{"compound": "Mo3Se8W", "space_group": "Pmm2", "method": "rev-vdW-DF2", "unit-cell edge length a [Å]": 3.303, "length of lattice vector b [Å]": 13.04, "lattice parameter c [Å]": 5.721, "density [g/cc]": 7.438, "average nearest-neighbor distance [Å]": 2.541, "Mo–neighbour distance averaged over the 6 closest atoms [Å]": 2.541}
{"compound": "TaSbO5", "space_group": "Pm", "system": "V substituting for Sb, 1 in 4", "method": "PBE", "unit-cell edge length a [Å]": 3.864, "length of lattice vector b [Å]": 3.842, "lattice parameter c [Å]": 6.819, "average distance from the dopant site to its 6 nearest neighbors [Å]": 1.978, "relative change in volume per atom [%]": -1.516}